Na2Cr2O7·2H2O (P21): theory against experiment

Density
- expt.: 2.348 g/cm³ (monoclinic, 298 K)
- calculated, DFT-r2SCAN: 2.43 g/cm³

Formation energy
- expt.: -2575 kJ/mol for Na2Cr2O7(H2O)2, or -1.57 eV/atom (formation enthalpy, 298 K)
- calculated, DFT-r2SCAN: -1.633 eV/atom